DFT results

| Compound | Method | Remark | Activation energy Q for diffusion parallel to [1-10], incl. any defect formation [eV] | Activation energy Q for diffusion parallel to [33-2], incl. any defect formation [eV] | Minimum activation energy over directions, referenced to bulk diffusion [eV] | Activation energy of the triple product sδD_gb minus that of bulk diffusion (easiest direction) [eV] |
|---|---|---|---|---|---|---|
| La diffusion along the Σ11 symmetric tilt grain boundary of fcc Rh with boundary plane (113) and tilt axis [1-10] | PBEsol | the same calculation in r2SCAN missed its lab check | 3.18 | 3.68 | 0.12 | -1.44 |